Calculated properties

r²SCAN run on SrYO2 [P2_1/m] finished: density = 4.71 g/cm³, energy above competing phases = 144 meV/atom, cohesive energy = 5.93 eV/atom, states at Fermi level = 0.14 per eV per atom
r²SCAN run on Co2IrB [Pnma] finished: density = 12.91 g/cm³, energy above competing phases = 23 meV/atom, cohesive energy = 5.82 eV/atom, states at Fermi level = 0.71 per eV per atom
r²SCAN+rVV10 run on Pd2SnS12 [P1] finished: density = 3.37 g/cm³, energy above competing phases = 49 meV/atom, cohesive energy = 3.48 eV/atom
r²SCAN run on Eu3Cu2Se4 [R-3m] finished: density = 6.91 g/cm³, energy above competing phases = 63 meV/atom, cohesive energy = 4.29 eV/atom, states at Fermi level = 0.12 per eV per atom
r²SCAN run on Nd2MgSnO6 [P2_1/c] finished: density = 6.92 g/cm³, energy above competing phases = -5 meV/atom
r²SCAN run on Y6Co13Cu5 [R-3m] finished: density = 7.54 g/cm³, energy above competing phases = 30 meV/atom, cohesive energy = 4.53 eV/atom, states at Fermi level = 0.47 per eV per atom
r²SCAN run on Nb2S5 [P2_1/m] finished: density = 4.03 g/cm³, energy above competing phases = 13 meV/atom, cohesive energy = 5.00 eV/atom, states at Fermi level = 0.23 per eV per atom
HSE06+D3 run on Cu2NiWS5 [P2_1/m] finished: density = 6.26 g/cm³
r²SCAN run on Co2PdZn2 [I4/mmm] finished: density = 9.33 g/cm³, cohesive energy = 3.52 eV/atom, states at Fermi level = 0.49 per eV per atom
r²SCAN+rVV10 run on Fe4CoNiPd2Al8 [I4/mmm] finished: density = 6.38 g/cm³, energy above competing phases = 28 meV/atom, cohesive energy = 4.75 eV/atom, states at Fermi level = 0.27 per eV per atom
r²SCAN run on CrCoIrPdPtZn3 [Pmma] finished: density = 12.45 g/cm³, energy above competing phases = 51 meV/atom, cohesive energy = 4.04 eV/atom, states at Fermi level = 0.30 per eV per atom
r²SCAN+rVV10 run on YBiIn2O6 [Pmn2_1] finished: density = 7.85 g/cm³, energy above competing phases = 28 meV/atom, cohesive energy = 5.18 eV/atom
r²SCAN+rVV10 run on Co2GeTe5 [Pnma] finished: density = 6.98 g/cm³, energy above competing phases = -3 meV/atom, cohesive energy = 3.48 eV/atom, states at Fermi level = 0.09 per eV per atom
r²SCAN run on Zn3Be2O5 [Pna2_1] finished: density = 5.14 g/cm³, energy above competing phases = 28 meV/atom, cohesive energy = 4.77 eV/atom
r²SCAN run on Ca2ZnZrS5 [Pnma], nonmagnetic calculation finished: density = 3.44 g/cm³, cohesive energy = 4.76 eV/atom
r²SCAN run on Mn5GeB2 [I4/mcm] finished: density = 7.15 g/cm³, energy above competing phases = 53 meV/atom, cohesive energy = 4.31 eV/atom, states at Fermi level = 0.57 per eV per atom
r²SCAN run on Zr2Ge3 [Pmma] finished: density = 7.20 g/cm³, energy above competing phases = 6 meV/atom, cohesive energy = 5.32 eV/atom, states at Fermi level = 0.24 per eV per atom
r²SCAN run on Sr3AlWN5 [P-1] finished: density = 5.50 g/cm³, energy above competing phases = 33 meV/atom, cohesive energy = 5.33 eV/atom
r²SCAN run on FeRu [P-6m2] finished: density = 10.11 g/cm³, cohesive energy = 5.34 eV/atom, states at Fermi level = 0.745 per eV per atom
r²SCAN+rVV10 run on ZnNi3S4 [Pmn21] finished: density = 5.05 g/cm³, energy above competing phases = 32 meV/atom, cohesive energy = 4.18 eV/atom
r²SCAN+rVV10 run on PtSi2P4 [P2/m] finished: density = 4.71 g/cm³, energy above competing phases = 48 meV/atom, cohesive energy = 4.67 eV/atom
r²SCAN+rVV10 run on Er6CoBr10 [P-1] finished: density = 6.22 g/cm³, energy above competing phases = 0 meV/atom
r²SCAN run on half-Heusler MgNiSb finished: density = 6.19 g/cm³, energy above competing phases = -50 meV/atom, cohesive energy = 3.41 eV/atom, states at Fermi level = 0.48 per eV per atom
r²SCAN+rVV10 run on Te2S5 [P2/c] finished: density = 3.59 g/cm³, energy above competing phases = 60 meV/atom, cohesive energy = 2.85 eV/atom